First-principles data

Calculations on the gas-phase conversion of Pt(CH3)2(CO)2 to Pt(CH3CH2O)(CH3)(CO)2 via protonolysis by CH3CH2OH with release of CH4 with r2SCAN-D4//ωB97X-D3(BJ) (remark: the same calculation in ωB97M-V missed its lab check on transition metals' reaction enthalpies) yield a ΔH_r(T = 298 K) of -28.7 kJ mol⁻¹.
Calculations on the gas-phase reaction Ir(acac) + CH4 → IrH(acac)(CH3) (acac: acetylacetonate) with CCSD(T)//ωB97X-D3(BJ) (remark: the same calculation in ωB97M-V missed its lab check on transition metals' reaction enthalpies) yield a ΔH_r(T = 298 K) of -154.7 kJ mol⁻¹.
With PW6B95-D3(BJ)//ωB97X-D3(BJ), we obtain for the gas-phase conversion of Rh(CH3O)Cl2 to Rh(CH3O)2Cl via protonolysis by CH3OH with release of HCl (remark: the same calculation in ωB97M-V missed its lab check on transition metals' reaction enthalpies) a ΔH_r(T = 298 K) of 30.0 kJ mol⁻¹.
Calculations on the gas-phase protolysis MoH2Cp2 + CH3CH2OH → MoH(CH3CH2O)Cp2 + H2 with ωB97M-V//ωB97X-D3(BJ) (remark: this method missed its lab check on transition metals' reaction enthalpies) yield a ΔH_r(T = 298 K) of 27.1 kJ mol⁻¹, a Gibbs free energy of reaction at 100 °C and 1 bar of 47.9 kJ mol⁻¹, a Gibbs free energy of reaction at 200 °C and 1 bar of 53.7 kJ mol⁻¹, a Gibbs free energy of reaction at 300 °C and 1 bar of 59.4 kJ mol⁻¹ and a Gibbs free energy of reaction at 400 °C and 1 bar of 64.9 kJ mol⁻¹.
With ωB97M-V//ωB97X-D3(BJ), we obtain for the gas-phase reaction of MoBr4 with CH3OH giving the oxidative-addition product MoH(CH3O)Br4 (remark: this method missed its lab check on transition metals' reaction enthalpies) a ΔH_r(T = 298 K) of 120.8 kJ mol⁻¹, a Gibbs free energy of reaction at 100 °C and 1 bar of 178.7 kJ mol⁻¹, a Gibbs free energy of reaction at 200 °C and 1 bar of 194.1 kJ mol⁻¹, a Gibbs free energy of reaction at 300 °C and 1 bar of 209.1 kJ mol⁻¹ and a Gibbs free energy of reaction at 400 °C and 1 bar of 224.0 kJ mol⁻¹.
With r2SCAN-D4//ωB97X-D3(BJ), we obtain for the gas-phase ligand-exchange reaction Ti(CH3)Cl3 + SiH2Cl2 → TiH(CH3)Cl2 + SiHCl3 (remark: not checked against measurements) a ΔH_r(T = 298 K) of 106.3 kJ mol⁻¹.
Calculations on the gas-phase reaction of Ir(CH2CHCH2)(CO)3 with HI giving the oxidative-addition product IrH(CH2CHCH2)I(CO)3 with PBE0-D3(BJ)//ωB97X-D3(BJ) (remark: the same calculation in ωB97M-V missed its lab check on transition metals' reaction enthalpies; the path may end in a higher isomer of the product) yield a ΔH_r(T = 298 K) of -64.0 kJ mol⁻¹.
Calculations on the gas-phase conversion of WF6 to W(CH3S)F5 via protonolysis by CH3SH with release of HF with PBE0-D3(BJ)//ωB97X-D3(BJ) (remark: the same calculation in ωB97M-V missed its lab check on transition metals' reaction enthalpies) yield a ΔH_r(T = 298 K) of 55.2 kJ mol⁻¹.
With PW6B95-D3(BJ)//ωB97X-D3(BJ), we obtain for the gas-phase ligand exchange Ru(acac)2(CO)2 + Al(CH3)3 → Ru(acac)(CH3)(CO)2 + Al(acac)(CH3)2 (acac: acetylacetonate) (remark: not checked against measurements) a ΔH_r(T = 298 K) of -146.7 kJ mol⁻¹.
With ωB97M-V//ωB97X-D3(BJ), we obtain for the gas-phase ligand exchange Hf(N(CH3)2)4 + AlI3 → Hf(N(CH3)2)3I + Al(N(CH3)2)I2 (remark: not checked against measurements) a ΔH_r(T = 298 K) of -70.8 kJ mol⁻¹, a Gibbs free energy of reaction at 100 °C and 1 bar of -68.1 kJ mol⁻¹, a Gibbs free energy of reaction at 200 °C and 1 bar of -68.0 kJ mol⁻¹, a Gibbs free energy of reaction at 300 °C and 1 bar of -68.0 kJ mol⁻¹ and a Gibbs free energy of reaction at 400 °C and 1 bar of -68.1 kJ mol⁻¹.
Calculations on the gas-phase oxygen transfer Rh(Me-amd)(CO)2 + N2O → RhO(Me-amd)(CO)2 + N2 (Me-amd: N,N'-dimethylacetamidinate) with ωB97M-V//ωB97X-D3(BJ) (remark: this method missed its lab check on transition metals' reaction enthalpies; a species has a lower, rearranged form) yield a ΔH_r(T = 298 K) of 47.4 kJ mol⁻¹, a Gibbs free energy of reaction at 100 °C and 1 bar of 44.4 kJ mol⁻¹, a Gibbs free energy of reaction at 200 °C and 1 bar of 43.5 kJ mol⁻¹, a Gibbs free energy of reaction at 300 °C and 1 bar of 42.6 kJ mol⁻¹ and a Gibbs free energy of reaction at 400 °C and 1 bar of 41.6 kJ mol⁻¹.
Calculations on the gas-phase silylation Ni(dmap)2 + Si2H6 → Ni(SiH3)(dmap) + SiH3OCH(CH2N(CH3)2)(CH3) (dmap: 1-dimethylamino-2-propoxide) with PBE0-D3(BJ)//ωB97X-D3(BJ) (remark: not checked against measurements) yield a ΔH_r(T = 298 K) of 45.1 kJ mol⁻¹.
Calculations on the protolytic ligand substitution of VCl4(g) with (CH3)2NNH2(g) that produces V(CH3N(CH3)NH)Cl3(g) and releases HCl(g) with PW6B95-D3(BJ)//ωB97X-D3(BJ) (remark: the same calculation in ωB97M-V missed its lab check on transition metals' reaction enthalpies) yield a ΔH_r(T = 298 K) of -40.1 kJ mol⁻¹.
With PBE0-D3(BJ)//ωB97X-D3(BJ), we obtain for the gas-phase conversion of MoO2I2 to MoO2(OOH)I via protonolysis by H2O2 with release of HI (remark: the same calculation in ωB97M-V missed its lab check on transition metals' reaction enthalpies) a ΔH_r(T = 298 K) of 23.4 kJ mol⁻¹.
Calculations on the gas-phase abstraction Ru(Me-amd)2(CO)2 + OH → Ru(CH3NC(CH2)NCH3)(Me-amd)(CO)2 + H2O (Me-amd: N,N'-dimethylacetamidinate) with PBE0-D3(BJ)//ωB97X-D3(BJ) (remark: the same calculation in ωB97M-V missed its lab check on transition metals' reaction enthalpies) yield a ΔH_r(T = 298 K) of -94.7 kJ mol⁻¹.
Calculations on the protolysis NiCl2 + CH3C(O)OH → Ni(CH3C(O)O)Cl + HCl (gas phase) with r2SCAN-D4//ωB97X-D3(BJ) (remark: the same calculation in ωB97M-V missed its lab check on transition metals' reaction enthalpies) yield a ΔH_r(T = 298 K) of -2.5 kJ mol⁻¹.